LC-ωPBE-D3(BJ)/SMD//B3LYP-D4 gives aqueous-phase Si–C scission by HF2⁻ in the Si(CH2SiH3)(OH)2-CH2SiH3 cluster model of SiC or SiCO (3 further explicit waters, etchant at 1 mol/L, an alternative to the lowest path found, dissociative path) (remark: this method missed its lab check; rough, as a constrained structure stands in for a saddle) a Gibbs free energy barrier at 25 °C (largest rise from the reactants or any preceding minimum) of 165.2 kJ mol⁻¹.